Calculated properties

Calculations on an O vacancy (V<sub>O</sub>) in α-Al<sub>2</sub>O<sub>3</sub> [R-3c] (charge -1, spin 1/2, about C1 symmetry, nucleus: Al with 5 O at 1.89 to 2.04 Å, with the most spin) with DD-PBE0 on HSE06 geometries (remark: this charge is never the stable one; the isotropic part lacks core polarization) yield an isotropic component of the aluminum-27 hyperfine interaction of 730 MHz and a ²⁷Al dipolar hyperfine coupling b (A<sub>∥</sub> = a<sub>iso</sub> + 2b) of 22.4 MHz.